Computed values

the second intermediate in the aqueous cleavage of the Ge-N bond of GeF3-NHGe(OH)3 (a cluster model of the oxidised surface of a nitride of Ge) by H3PO4, 3 further explicit waters, etchant at 1 mol/L, associative path; at this point: adduct by B3LYP-D4/C-PCM -> internuclear distance of the scissile Ge–N bond to the leaving group 1.947 Å, germanium–oxygen distance in the new bond 1.780 Å, angle between the newly bound group and the leaving group at the reaction center 119 degrees
the third transition state in the aqueous cleavage of the Ge-N bond of GeF3-NHGe(OH)3 (a cluster model of the oxidised surface of a nitride of Ge) by HCl, 3 further explicit waters, etchant at 1 mol/L, its parts already together, associative path; at this point: Ge-O forms by B3LYP-D4/C-PCM -> internuclear distance of the scissile Ge–N bond to the leaving group 2.017 Å, magnitude of the imaginary wavenumber 61 1/cm, Ge-O distance (forming bond) 3.186 Å, forming bond–leaving group bond angle 92 degrees